Simulation summary

Crystal; Case; Functional; Strain energy E_s [meV atom⁻¹]; Mean in-plane normal stress in the tension-positive convention [GPa]
monoclinic NbAlO₄; -2% biaxial strain in the (001) plane; DFT (LDA); 12.25; -8.716